DFT (r2SCAN) predicts that the (001) surface of CoNi5 in P2/m (12.0 Å film) has a work function φ of 4.9 eV.

DFT (r2SCAN) predicts that hexagonal CoS (10-10) (slab thickness = 5.7 Å) has a work function φ of 5.4 eV. Experiment gives CoS (P63/mmc) a work function of 4.21 eV (powder, UPS).